atomic Mo bound to the oxygen-modified Mo(110) surface (10.7 O adatoms per nm²), 1.12 nm² of surface per periodic cell | rev-vdW-DF2 (remark: the layer has a lower arrangement that the search missed) | q_Bader(ads): 0.69 e | adsorbate-induced work function change: -0.46 eV | wavenumber of the stiffest harmonic adsorbate mode: 248 cm⁻¹
Al(iPr)3 adsorbed on hydroxylated α-Al2O3(0001), with 15.3 bridging OH per nm², molecular adsorbate, areal density 0.73 nm⁻² | r2SCAN+rVV10 | total Bader charge summed over the adsorbate atoms, net of nuclear charge: 0.04 e | VL shift upon adsorption: 0.89 eV
atomic Cl adsorbed on Ru(0001) precovered with 7.9 Cl per nm², 1.02 nm² cell | rev-vdW-DF2 | q_Bader(ads): -0.40 e | adsorbate-induced work function change: 0.34 eV | wavenumber of the stiffest harmonic adsorbate mode: 244 cm⁻¹
CHC adsorbed on Rh(211) precovered with 5.6 O per nm², 1.07 nm² cell | rev-vdW-DF2 (remark: the search may have missed a lower arrangement of the layer) | q_Bader(ads): -0.37 e | adsorbate-induced work function change: -0.04 eV | wavenumber of the stiffest harmonic adsorbate mode: 3023 cm⁻¹
SiH2Cl* on Ir(111) | rev-vdW-DF2 | q_Bader(ads): 0.49 e | Δφ on adsorption at 1.03 nm² per adsorbate: -0.32 eV | wavenumber of the stiffest harmonic adsorbate mode: 2142 cm⁻¹
CH3NH adsorbed on Si-terminated C54-TiSi2(111) | rev-vdW-DF2 | q_Bader(ads): -0.73 e | Δφ on adsorption at 1.36 nm² per adsorbate: -0.43 eV | wavenumber of the stiffest harmonic adsorbate mode: 3371 cm⁻¹
SiI* on Cu(111) | rev-vdW-DF2 | q_Bader(ads): 0.22 e | Δφ on adsorption at 0.9 nm² per adsorbate: -0.09 eV | wavenumber of the stiffest harmonic adsorbate mode: 449 cm⁻¹
Hf(NEtMe)4 adsorbed on amorphous HfO2 with 6.7 OH per nm², molecular adsorbate, areal density 0.42 nm⁻² | r2SCAN+rVV10 (remark: partly dissociated, with a bond stretched by over 18%; one small patch, and a learned potential made the glass; at best metastable, as a reacted form is lower in r2SCAN+rVV10) | total Bader charge summed over the adsorbate atoms, net of nuclear charge: 0.01 e | VL shift upon adsorption: 0.14 eV
acac adsorbed on Al/Ir-terminated IrAl(110), acac: acetylacetonate | rev-vdW-DF2 | q_Bader(ads): -1.30 e | Δφ on adsorption at 1.02 nm² per adsorbate: -0.91 eV | wavenumber of the stiffest harmonic adsorbate mode: 3044 cm⁻¹
adsorbed O3 on alpha-quartz SiO2(0001), 9.7 geminal SiOH/nm², molecular adsorbate, areal density 0.70 nm⁻² | r2SCAN+rVV10 | total Bader charge summed over the adsorbate atoms, net of nuclear charge: -0.02 e | VL shift upon adsorption: -0.22 eV
HCl adsorption on OH- and H-covered Si(100)-2×1, one OH and one H per dimer, all OH on the same side of the row, molecular adsorbate, areal density 0.85 nm⁻² | r2SCAN+rVV10 | total Bader charge summed over the adsorbate atoms, net of nuclear charge: -0.04 e | VL shift upon adsorption: 0.29 eV
CH3NH adsorbate on a Sc/Si-terminated ScSi(010) slab (bulk axes c < a < b) | rev-vdW-DF2 | q_Bader(ads): -0.72 e | Δφ on adsorption at 1.16 nm² per adsorbate: 0.01 eV | wavenumber of the stiffest harmonic adsorbate mode: 3319 cm⁻¹
SiMe3(NMe2) adsorbed on bare monoclinic WO3(001), coverage 0.92 per nm², intact | r2SCAN+rVV10 | total Bader charge summed over the adsorbate atoms, net of nuclear charge: 0.15 e | VL shift upon adsorption: -0.80 eV
3-hexyne adsorbed on bare TiN(100), molecular adsorbate, areal density 0.86 nm⁻² | r2SCAN+rVV10 (remark: a bond of the surface opens) | total Bader charge summed over the adsorbate atoms, net of nuclear charge: -0.79 e | work function shift upon adsorption: 0.16 eV
Ru(EtCp)2 adsorbed on bare cubic TaN(100), distorted, molecular adsorbate, areal density 0.65 nm⁻² | r2SCAN+rVV10 (remark: the thin slab distorts; the surface is metastable, as it has a lower form) | total Bader charge summed over the adsorbate atoms, net of nuclear charge: -0.04 e | work function shift upon adsorption: -0.66 eV
SiMe3(NMe2) adsorbed on chlorinated rutile TiO2(110), with 2.6 terminal Cl and 2.6 bridging Cl per nm², coverage 0.87 per nm², intact | r2SCAN+rVV10 (remark: the gap nearly closes, so it's sensitive to the cell and method) | total Bader charge summed over the adsorbate atoms, net of nuclear charge: 0.21 e | VL shift upon adsorption: -0.82 eV
adsorbed SiH3 on tetragonal MoSi2(112) (Si termination, 19.4 Mo/nm² preadsorbed), 1.24 nm² of surface per periodic cell | rev-vdW-DF2 (remark: the surface itself rearranges; an adsorbed state may be short-lived) | q_Bader(ads): -0.69 e | adsorbate-induced work function change: 0.09 eV | wavenumber of the stiffest harmonic adsorbate mode: 1447 cm⁻¹